Computed values

Compound & System & Functional & Remark & Relative stability of the Ta_Ir–V_Ir pair (energy above the most stable Ta state there) [eV] \\
\hline
in-plane Ta diffusion at the Ir(111)/TiN(111) coincidence interface (Ti-terminated TiN) & matched at 16:13 surface cells, rotated by 13.9°, TiN strained by 0.8% and 0.8% & r²SCAN & this method missed its lab check; an idealized interface; metastable, as the host can rebuild around the defect & 0.92 \\